Simulation summary

compound & space group & system & method & E_surf [J m⁻²] \\
\hline
PrMnSi & P4/nmm, tetragonal & (001) surface plane, top layer Pr, then Si & DFT (r2SCAN) & 0.77 \\